Calculated properties

| Crystal | Space group | Case | Functional | Remark | Result |
|---|---|---|---|---|---|
| YBa<sub>2</sub>SrTe<sub>4</sub> | P2/m | same cell size and shape as SrCa<sub>2</sub>YTe<sub>4</sub> | DFT-r2SCAN | - | mean distance to the nearest neighbour 3.119 Å; mean distance from the Ba site to its 6 nearest neighbours 3.300 Å |
| Hf5ZrSn2Ge | Amm2 | -1.2% uniaxial strain along [010] | DFT-PBEsol | - | density of states within about 0.2 eV of the Fermi level 0.366 states/eV per atom; energy relative to the unstrained cell 1.621 meV/atom; uniaxial stress, positive in tension -2.038 GPa |
| CoCdO<sub>2</sub> | P4/nmm | - | DFT (LDA) | not the ground state | formation energy -0.89 eV per atom |
| AgCa<sub>2</sub> | Pnma | - | DFT-r2SCAN | - | formation energy -0.21 eV per atom |